{"formula": "Ca2 O8 Sn3", "sg": "C2/m", "case": "+2% axial strain along [010] at fixed cross-section", "xc": "PBEsol", "calculated band gap [eV]": 2.46}
{"formula": "Ba4PI5", "sg": "C2/m", "xc": "PBEsol", "formation energy [eV per atom]": -1.80}